Simulation summary

Na2AlBS4 (I-4) was studied in r2SCAN, of the electrons alone, at long wavelengths, where its Δn equals 0.020 and its index of refraction (n) equals 2.069.
Within r2SCAN, of the electrons alone, at long wavelengths, Zr2O3(C4O4) (Cmmm) is found to have a Δn of 0.238 and an index of refraction (n) of 1.841.
LiTlHgTe2 (I-4m2) was studied in r2SCAN, of the electrons alone, where its Δn equals 0.129 and its index of refraction (n) equals 3.328.
rhombohedral silver bismuth selenide was studied in r2SCAN, of the electrons alone, at long wavelengths, where its Δn equals 0.459 and its index of refraction (n) equals 4.376.
Within r2SCAN, of the electrons alone, at long wavelengths, Na3AlF6 (sodium aluminum fluoride) (P-31c) is found to have a Δn of 0.001 and an index of refraction (n) of 1.326. In experiments on Na3AlF6 (P21/c), the refractive index is 1.35 (at 5000 nm). In experiments on Na3AlF6 (cryolite, P21/c), the size of the birefringence is 0.001 (single crystal, at 589 nm).
Within r2SCAN, of the electrons alone, SnO (tin monoxide) (Pmc21) is found to have a Δn of 0.269 and an index of refraction (n) of 2.635. In the lab, SnO (P4/nmm) shows a refractive index of 2.78 (at 589 nm).
villiaumite (sodium fluoride) was studied in r2SCAN, of the electrons alone, at long wavelengths, where its Δn equals 0.000 and its index of refraction (n) equals 1.349. In the lab, NaF (Fm-3m) shows a refractive index of 1.32 (visible spectrum).
HgZn2S3 (P61) was studied in r2SCAN, of the electrons alone, at long wavelengths, where its Δn equals 0.013 and its index of refraction (n) equals 2.501.